Crystal, Theory, C–C bond length in the adsorbate [Å], d_Ni–N of the adsorbed species [Å], Maximum Ni–Cl bond distance in the adsorbate [Å]
Ni(CH₃N(CH₂)CH₂CH₂N(CH₃)CH₃)Cl₂ on Al-terminated NiAl(100), rev-vdW-DF2, 1.52, 2.16, 2.58